First-principles data

Calculations on Nb5Si3P [P63/mcm, #193] with r2SCAN yield an average volume per atom of 16 A^3/atom.
Calculations on Y8HfN11 [Cmm2, #35] with r2SCAN yield an average volume per atom of 14 A^3/atom.
With r2SCAN, we obtain for zircon-type ScAsO4 [I41/amd] a net magnetization of 0.0 Bohr magnetons per atom.
Calculations on CaCu2In [Fm-3m] with r2SCAN yield a formation energy from the elements of -0.1 eV/atom.
Calculations on Ca9Sb2Te6 [P-31m] with HSE06 yield a calculated direct band gap of 1.59 eV and a calculated fundamental gap including spin–orbit effects of 1.24 eV.
Calculations on the (311) facet of C54 niobium disilicide (slab: large) with BEEF-vdW, on RPBE's structures yield an E_ads(H) from BEEF-vdW of -0.04 eV.
Calculations on Mg2Ru4Al3 [I4/mmm] with r2SCAN yield a net magnetization of 0.0 Bohr magnetons per atom.
Calculations on KTaMoO6 [Cc, #9] (gap: HSE06, wavelength: 589, thickness: 500) with r²SCAN with independent particles and HSE06's gap, at 589 nm yield a real part of the refractive index at 589 nm (provided the direct gap exceeds the photon energy) of 2.05 and an optical birefringence at λ = 589 nm (provided ħω is below the direct bandgap) of 0.048.
Calculations on actinium oxychloride [P4/nmm, #129] with HSE06 yield a calculated band-gap energy of 5.8 eV.
Calculations on the (0001) surface of Ta4C3As2 [P-3m1] with r2SCAN yield a surface energy σ of 0.0 J/m2.
With r2SCAN, we obtain for MgTiTeO6 [P321, #150] a net magnetization of 0.0 Bohr magnetons per atom.
With r2SCAN, we obtain for the (10-11) facet of RbLuO2 [R-3m, #166] a surface energy σ of 0.8 J/m2.